DFT results

DFT-r2SCAN gives Bi-doped Ge (Fd-3m, 3.4×10²⁰ cm⁻³, 0.781 at.% substitutional Bi) (periodic array of neutral dopants, at the undoped r2SCAN lattice, no spin-orbit coupling, conduction band edge taken at L) (remark: not checked against measurements; the sampled k-points may miss some valleys) a Fermi level above the conduction band edge (undoped host with as many electrons in jellium) of 0.291 eV.
LAK on r2SCAN geometries predicts that F-43m 3C-SiC with As impurities filling 6.25% of the C sites (N_As = 3.0×10²¹ cm⁻³) (periodic array of neutral dopants, at the undoped r2SCAN lattice, no spin-orbit coupling) (remark: not checked against measurements) has a Fermi level above the conduction band edge (undoped host with as many electrons in rigid bands) of 0.940 eV and a density of states at the Fermi level (undoped host with as many electrons in rigid bands) of 5.6e+21 per eV per cm³.